{"compound": "a free-standing (101) film of 6 cation layers cut from tetragonal (P42/nmc) HfO2", "system": "indexed on a 3.6 × 3.6 × 5.2 Å cell, with 2 H2O taken up on each face, doped with 2 Al for Hf and 1 O vacancy per 45 Å² cell, dopants in the outermost cation layer at the face with the lower vacuum level before doping", "method": "one-shot HSE06 on r2SCAN+rVV10 orbitals and geometries", "remark": "the same calculation in r2SCAN+rVV10 missed its lab check; includes the doped film's leaving its phase", "dopant segregation energy referenced to the central layers of the film (negative values favour segregation) [eV per Al]": -0.598}